RbKN2F (space group C2/m) was studied in PET-MAD-S 1.6 (machine-learned potential), where its bulk modulus B equals 24 GPa. Within MACE-MPA-0 (machine-learned potential), BaAuSi3 (space group No. 107) (remark: without LO-TO splitting) is found to have an ω_max(Γ) of 291 cm⁻¹.